Calculated properties

Compound; Symmetry; System; Method; Remark; Result
N dopant at the O site of amorphous In-Ga-O with cation ratio In:Ga = 1:5; -; O site originally coordinated by three Ga atoms at 1.84, 1.91 and 1.95 Å; DD-PBE0; "a learned potential made the glass; not checked against measurements, and a related check on crystals missed; a single hole may be bound too weakly; one site in one model"; "(0/+) defect level below the bottom of the conduction band 1.82 eV; (-/0) defect level below the bottom of the conduction band 1.76 eV; (0/+) defect level above the top of the valence band 2.45 eV; (-/0) defect level above the top of the valence band 2.51 eV"
gaseous Mn(C6H5O)(CO)3 (C6H5O has SMILES [O-]C=C1C=CC=C1); -; from the crystal with space group P21/c, 4 formula units per primitive cell; rev-vdW-DF2; -; "electric dipole moment 4.67 D; lowest harmonic frequency 27 cm⁻¹; Mn-C bond length (avg.) 2.008 Å"
gas-phase ion-pair formation e⁻ + SbH2(OtBu) → SbH(OtBu)⁺ + H⁻ + e⁻; -; -; r2SCAN-D4//ωB97X-D3(BJ); not checked against measurements; 0 K thermochemical threshold energy 9.38 eV
VSi₂; No. 180; Br hopping between interstitial positions, in its stable configuration Br displaces Si and occupies its site, at the highest-energy transition state for 3D diffusion, Br coordinated by 2 V and 6 Si, host Si off its regular sites; r2SCAN; rough, from a coarse k-mesh; defect relaxation volume 33.9 Å^3
wurtzite AlN; -; Zr_{Al}–V_{N}, charge +1, spin 1/2, about Cs symmetry, nucleus: Al with 3 N at 1.86 to 1.90 Å, 3.04 Å from the atom with the most spin, mean of 2 alike; r2SCAN on HSE06 geometries; the isotropic part lacks core polarization; "a_iso(²⁷Al) 6.72 MHz; ²⁷Al anisotropic hyperfine constant b (A∥ = a + 2b) 3.90 MHz"
a free-standing (011) film of 8 cation layers cut from monoclinic (P21/c) HfO2; -; with 1 × (3 O replaced by 2 N) on each face per 37 Å² cell; one-shot HSE06 on r2SCAN+rVV10 orbitals and geometries; "this method missed its lab check; the k-mesh can miss a band edge"; ionization energy from the bulk VBM averaged over both surfaces 6.08 eV
gaseous SnH3(SiH3); -; name: trihydrido(silyl)tin; binary-encounter-Bethe (BEB) theory on G0W0 levels//ωB97X-D3(BJ); not checked against measurements; "total ionization cross section at an incident electron energy of 100 eV 9.24 Å²; total ionization cross section at an incident electron energy of 200 eV 6.66 Å²; total ionization cross section at an incident electron energy of 500 eV 3.62 Å²; total ionization cross section at an incident electron energy of 1000 eV 2.13 Å²"
amorphous InGaZnO₄ surface with OH at an areal density of 6.9 nm⁻²; -; "O atom (in C5H8InO3; bonded to C and In; one of 2 alike) of the adsorbed product of the step O-In(acac)2* + H2O → O-In(OH)(acac)* + Hacac (earlier: In(acac)3 binds at O-H and loses acac as Hacac), adsorbed at an areal density of 0.86/nm²"; PBEsol ΔSCF on r2SCAN+rVV10 geometries; "its lab check passed, but had no case like this; one small patch, and a learned potential made the glass; the surface is metastable, as it has a lower form; the product may have lower forms"; EB(O 1s) − EB(substrate O 1s) 1.61 eV